Calculated properties

HISS gives O vacancy decorated with 2 H atoms near the amorphous La2O3/amorphous SiO2 interface (1.8 Å deep in a-La2O3, measured from interface 1) (remark: one site in one model; includes a wider rearrangement of the stack; the same calculation in HSE06 missed its lab check) a transition level above valence band of amorphous La2O3 (+2/0) of 3.86 eV.